Computed values

r2SCAN predicts that Co$_{2}$As$_{3}$P$_{3}$ (space group R$\bar{3}$) has a density of 5.76 g/cm³, an energy above competing phases of 36 meV/atom and a cohesive energy of 3.89 eV/atom. r2SCAN predicts that monoclinic CePbBa$_{2}$O$_{6}$ (space group P2$_{1}$/c, #14) has a volume of 16 Å³ per atom. r2SCAN+U gives NbReO$_{6}$ (space group P1) a density of 5.65 g/cm³. HSE06 predicts that CsTaF6 (space group P63/mmc) has a net magnetic moment of 0.0 μB per atom. r2SCAN+rVV10 predicts that CsGaSi2O6 (space group I41/a) has a net magnetic moment of 0.0 μB per atom. r2SCAN+U gives Ba$_{6}$Co$_{5}$NbO$_{17}$ (space group P1) a density of 6.14 g/cm³ and an energy above competing phases of 2 meV/atom. r2SCAN gives Al$_{2}$Ti$_{2}$O$_{7}$ (space group Cm) an energy above competing phases of 49 meV/atom. r2SCAN+rVV10 predicts that CsAgBr$_{2}$ (space group P3$_{2}$21) has a formation energy of -1.2 eV per atom. r2SCANh gives Ba$_{2}$GaNbO$_{6}$ (space group P$\bar{3}$m1) a calculated band gap of 4.4 eV. r2SCAN+rVV10 predicts that NdPbSb$_{2}$ (space group Pmmn) has an energy given off on taking up N2 of 0.90 eV per molecule. r2SCAN gives EuFe$_{2}$Ge$_{2}$ (space group I4/mmm) a volume of 18 Å³ per atom. r2SCAN predicts that FeB2 (space group Pnma) has a net magnetic moment of 0.0 μB per atom. r2SCAN gives Ba3In2S5Cl2 (space group Amm2) a volume of 29 Å³ per atom. r2SCAN+U, with Eu²⁺ and U = 5 eV gives RbEu$_{2}$Ta$_{3}$O$_{10}$ (space group P4/mmm) a position of the lowest empty 4f level by r2SCAN+U of 12.8 eV and a position of the highest filled 4f level by r2SCAN+U of 2.0 eV. PBE gives LaOBr (space group P4/nmm) a formation energy of -3.0 eV per atom. r2SCAN+D4 predicts that (Cl$_{2}$)$_{2}$·H$_{2}$O (space group Fdd2) has a volume of 20 Å³ per atom. r2SCAN predicts that Li$_{3}$MnN$_{2}$ (space group I$\bar{4}$2d) has a net magnetic moment of 0.0 μB per atom. r2SCAN gives U$_{3}$AsN$_{4}$ (space group R$\bar{3}$m) a net magnetic moment of 0.4 μB per atom. r2SCAN gives RbThF$_{5}$ (space group Cmcm) a formation energy of -4.0 eV per atom. r2SCAN predicts that NiRhH (space group P3m1) has a volume of 9 Å³ per atom. PBE predicts that W4Al (space group I4/m) (no spin) has a formation energy of 0.0 eV per atom. HSE06 predicts that SrCaSn (space group P$\bar{6}$2m) has a calculated band gap of 0.3 eV. r2SCAN+rVV10 predicts that Sr$_{2}$OI$_{2}$ (space group Ibam) has a net magnetic moment of 0.0 μB per atom. HSE06 predicts that TlAlF$_{4}$ (space group C2/c) has a calculated least direct gap of 5.60 eV.